K2PtF6 (potassium hexafluoroplatinate(IV)) in Fm-3m, no. 225 was studied in TASK, where its electron effective mass equals 3.39 m_0.

Within r2SCAN, SrPbBr4 (strontium lead bromide) in P4/mmm, no. 123 is found to have an electron effective mass of 0.38 m_0.

Within rev-vdW-DF2, Y2Ga3N5 in Imm2 is found to have an electron effective mass of 0.91 m_0.

Li2InCl3 (lithium indium chloride) in Immm, no. 71 was studied in r2SCAN, where its electron effective mass equals 0.56 m_0.

ZrRuTe (zirconium ruthenium telluride) in F-43m, no. 216 was studied in SCAN, where its electron effective mass equals 0.28 m_0.

Al4SnO8 in C2/m was studied in MS0, where its electron effective mass equals 0.42 m_0.

BeCd2HgTe4 in I-42m was studied in TASK, where its electron effective mass equals 0.15 m_0.

ZnInGaS4 (zinc indium gallium sulfide) in I-4, no. 82 was studied in PBEsol, where its electron effective mass equals 0.19 m_0.

Within r2SCAN, MgZn5Se6 in P3m1 is found to have an electron effective mass of 0.14 m_0.

CdAsSe3 in R-3 was studied in mBEEF, where its electron effective mass equals 0.22 m_0.

Within HSE06, CuInSiSe4 in I-4, no. 82 is found to have an electron effective mass of 0.20 m_0.

Rb2BaThTe4 in P2/m was studied in r2SCAN+D3(BJ)-ATM+SOC, where its electron effective mass equals 0.68 m_0.

Within LDA, Pb3MgSe4 (lead magnesium selenide) in R-3m, no. 166 is found to have an electron effective mass of 0.21 m_0.

Mg2Ga2Se5 (magnesium gallium selenide) in P-3m1, no. 164 was studied in PBEsol+D3(BJ), where its electron effective mass equals 0.11 m_0.

Within SCAN+rVV10, NaIn2I3 (sodium indium iodide) in Immm, no. 71 is found to have an electron effective mass of 0.39 m_0.

Within r2SCAN+rVV10, Mg3ZnGe2O8 in P-3m1, no. 164 is found to have an electron effective mass of 0.35 m_0.

Cs2CaH2F2 in I4/mmm was studied in r2SCAN, where its electron effective mass equals 0.62 m_0.

LiGeNO in R3m was studied in r2SCAN, where its electron effective mass equals 0.29 m_0.

CsCdSb (cesium cadmium antimonide) in P63/mmc, no. 194 was studied in rSCAN, where its electron effective mass equals 0.03 m_0.

AgGaTeS in I212121 was studied in LDA, where its electron effective mass equals 0.07 m_0.

Within LDA, K3GaP2O8 in C2/m, no. 12 is found to have an electron effective mass of 0.54 m_0.

Within HSE06, ordered Na0.5Li1.5Te in P-4m2, no. 115 (remark: doubtful) is found to have an electron effective mass of 0.39 m_0.

Within HLE16, Li2Ba2PAs in P-6m2, no. 187 is found to have an electron effective mass of 0.54 m_0.

Zn3CdAs4O14 in P1 was studied in PBEsol, where its electron effective mass equals 0.29 m_0.

Within AM05, MgLu2GeO6 in R-3, no. 148 is found to have an electron effective mass of 0.38 m_0.

Within vdW-DF, ordered Cs0.5Rb1.5Te in P-4m2, no. 115 is found to have an electron effective mass of 0.31 m_0.

Within PBEsol, CaInLiS3 in C2/m is found to have an electron effective mass of 0.84 m_0.

InAl3SbAs3 in P3m1 was studied in LDA, where its electron effective mass equals 0.09 m_0.

Cs2Ga2BrCl5 in P1, no. 1 was studied in PBEsol, where its electron effective mass equals 0.91 m_0.

Li3TaTe4 (lithium tantalum telluride) in P-43m, no. 215 was studied in PBEsol, where its electron effective mass equals 1.20 m_0.

CdAu2GeS2Se2 in C2 was studied in r2SCAN, where its electron effective mass equals 0.54 m_0.

Within PBEsol, LuCuOTe in P4/nmm, no. 129 is found to have an electron effective mass of 0.95 m_0.